Simulation summary

amorphous HfO2 with 6.7 F per nm², reaction HfBr4* → Hf vacancy + HfBr4(g) at a top Hf atom (originally bonded to 5 F and 1 O), 1.19 nm² cell | ωB97M-V//r²SCAN+rVV10 (remark: not checked against measurements; a state may be metastable; one patch of a glass that a learned potential made; the surface is metastable, as it has a lower form) | energy cost of releasing the etch product from the surface into the gas phase: 4.48 eV
InF3(01-12), reaction In(hfac)* + 2 F* → In vacancy + InF2(hfac)(g) at a top In atom (originally bonded to 6 F), 1.17 nm² cell | ωB97M-V//r²SCAN+rVV10 (remark: not checked against measurements) | energy cost of releasing the etch product from the surface into the gas phase: 4.49 eV
beta-ZrF4 (100), reaction Zr(CH3)2* + 2 F* → Zr vacancy + ZrF2(CH3)2(g) at a top Zr atom (originally bonded to 6 F), lateral cell area of 1.54 nm² | HSE06-D3(BJ)//r²SCAN+rVV10 (remark: not checked against measurements) | energy cost of releasing the etch product from the surface into the gas phase: 2.98 eV
fluorinated monoclinic ZrO2(-111), with 18.0 F per nm², reaction ZrBr3* + F* → Zr vacancy + ZrFBr3(g) at a top Zr atom (originally bonded to already come out onto the surface, 6.4 Å from its site, and has 6 F), in a rebuilt form of the surface, 1.33 nm² cell | ωB97M-V//r²SCAN+rVV10 (remark: not checked against measurements; a state may be metastable; the surface has many rebuilt forms, and lower ones may exist; the surface is metastable, as it has a lower form) | energy cost of releasing the etch product from the surface into the gas phase: 2.42 eV
surface site with coordination number 5 on α-AlF3(01-12), reaction AlBr3* → Al vacancy + AlBr3(g) at a top Al atom (originally bonded to 5 F), lateral cell area of 1.92 nm² | r²SCAN+rVV10 (remark: not checked against measurements; a state may be metastable) | energy cost of releasing the etch product from the surface into the gas phase: 2.82 eV
MgCl2(10-14), reaction Mg(en)* + 2 Cl* → Mg vacancy + MgCl2(en)(g) (en = ethylenediamine) at a top Mg atom (originally bonded to 5 Cl), 1.56 nm² cell | ωB97M-V//r²SCAN+rVV10 (remark: not checked against measurements) | energy cost of releasing the etch product from the surface into the gas phase: 3.12 eV
surface-fluorinated α-Al2O3(0001), 10.2 F nm⁻², reaction Al(NMe2)* + 2 F* → Al vacancy + AlF2(NMe2)(g) at a top Al atom (originally bonded to 3 F and 3 O), reconstructed surface, 1.37 nm² cell | rev-vdW-DF2//r²SCAN+rVV10 (remark: not checked against measurements; the starting site has a lower form; the surface has many rebuilt forms, and lower ones may exist) | energy cost of releasing the etch product from the surface into the gas phase: 4.86 eV
fluorinated bixbyite In2O3(111) with 3.4 F/nm², reaction In(HCOO)* + 2 F* → In vacancy + InF2(HCOO)(g) at a top In atom (originally bonded to 3 O and 3 F), lateral cell area of 1.78 nm² | r²SCAN+rVV10 (remark: not checked against measurements; a state may be metastable) | energy cost of releasing the etch product from the surface into the gas phase: 6.05 eV
(111) CdF2, reaction Cd* + 2 F* → Cd vacancy + CdF2(g) at a top Cd atom (originally bonded to 7 F), lateral cell area of 1.50 nm² | RPBE//r²SCAN+rVV10 (remark: not checked against measurements) | energy cost of releasing the etch product from the surface into the gas phase: 2.42 eV
surface-fluorinated β-Ga2O3(010), 11.6 F nm⁻², reaction GaBr2* + F* → Ga vacancy + GaFBr2(g) at a top Ga atom (originally bonded to 3 F and 2 O), lateral cell area of 1.37 nm² | rev-vdW-DF2//r²SCAN+rVV10 (remark: not checked against measurements; a state may be metastable; the surface is metastable, as it has a lower form) | energy cost of releasing the etch product from the surface into the gas phase: 3.56 eV
(10-14) NiCl2, reaction Ni(CNCH3)2* + 2 Cl* → Ni vacancy + NiCl2(CNCH3)2(g) at a top Ni atom (originally bonded to 5 Cl), lateral cell area of 1.44 nm² | HSE06-D3(BJ)//r²SCAN+rVV10 (remark: not checked against measurements; another spin state is close in energy) | energy cost of releasing the etch product from the surface into the gas phase: 2.61 eV
fluorinated wurtzite ZnO(10-10), with 11.9 F per nm², reaction Zn(PMe3)2* + 2 F* → Zn vacancy + ZnF2(PMe3)2(g) at a top Zn atom (originally bonded to 4 F and 1 O), 1.34 nm² cell | rev-vdW-DF2//r²SCAN+rVV10 (remark: not checked against measurements; a state may be metastable; the surface is metastable, as it has a lower form) | energy cost of releasing the etch product from the surface into the gas phase: 3.16 eV
(0001) LaF3, reaction La(NMe3)* + 3 F* → La vacancy + LaF3(NMe3)(g) at a top La atom (originally bonded to 9 F), lateral cell area of 1.33 nm² | r²SCAN+rVV10 (remark: not checked against measurements) | energy cost of releasing the etch product from the surface into the gas phase: 6.13 eV
(10-14) CoCl2, reaction Co(CH3CN)2* + 2 Cl* → Co vacancy + CoCl2(CH3CN)2(g) at a top Co atom (originally bonded to 5 Cl), lateral cell area of 1.49 nm² | ωB97M-V//r²SCAN+rVV10 (remark: not checked against measurements) | energy cost of releasing the etch product from the surface into the gas phase: 2.89 eV
β-ZrF4(100) with one added ZrF4 unit, reaction Zr(Me2amd)3* + F* → ZrF(Me2amd)3(g) (Me2amd = N,N'-dimethylacetamidinate) at the added Zr atom (originally bonded to 6 F), 1.54 nm² cell | r²SCAN+rVV10 (remark: not checked against measurements; a state may be metastable) | energy cost of releasing the etch product from the surface into the gas phase: 2.70 eV